{"compound": "wurtzite GaN doped with 16.7% Yb on the cation sites", "system": "unstressed, disorder represented by a single Ga40Yb8N48 quasirandom cell", "method": "r²SCAN", "remark": "the same calculation in r2SCAN+rVV10 missed its lab check", "ε_∞ perpendicular to c": 5.63, "electronic dielectric constant along [0001]": 5.77}